| compound | space group | case | method | remark | result |
|---|---|---|---|---|---|
| β-trisilicon tetranitride | P6$_{3}$/m | interstitial P (P$_\text{i}$) | r²SCAN with HSE06 band edges | a lower state may be missing; the host's gap may be too narrow | charge-state transition level (-/3-) referenced to the VBM 4.27 eV; charge-state transition level (-/3-) under the CBM 1.50 eV |
| sinoite (disilicon dinitride oxide) | - | interstitial Al (Al$_\text{i}$) | r²SCAN with HSE06 band edges | a lower state may be missing; the guest may have taken a host atom's site; the host's gap may be too narrow; the carriers probably lie mostly on the host's atoms | charge-state transition level (+/0) referenced to the VBM 3.77 eV; donor ionization energy (+/0) 2.84 eV; acceptor ionization energy (0/-) 4.62 eV; charge-state transition level (0/-) under the CBM 2.00 eV; charge-state transition level (-/2-) referenced to the VBM 5.31 eV; charge-state transition level (-/2-) under the CBM 1.30 eV |